single Ti adatom at a close-packed step on vicinal Ni(100) / RPBE / distance to the nearest Ni atom at the step's foot 2.34 Å / atoms-in-molecules (Bader) charge at the step foot 1.14 e / absolute Hirshfeld spin magnetic moment at the base of the step 0.48 μ_B